formula, space group, system, functional, remark, result
VSi2, P6222, interstitial B, DFT (PBEsol), not checked against measurements, "formation energy relative to the most stable B site in the extreme Si-rich limit, where a native defect has zero formation energy 0.36 eV"
Si1 Ti1, "Pnma, #62", defect pair of a boron interstitial and a titanium monovacancy, RPBE, "not checked against measurements; a lower pair with a displaced host atom isn't counted; only metastable, as the same atoms are lower as a pair", "formation energy relative to the most stable B site in the extreme Ti-rich limit, where a native defect has zero formation energy 5.67 eV; formation energy relative to the most stable B site in the extreme Si-rich limit, where a native defect has zero formation energy 0.00 eV; formation energy relative to the most stable B site, at the midpoint of the chemical potential range 2.47 eV"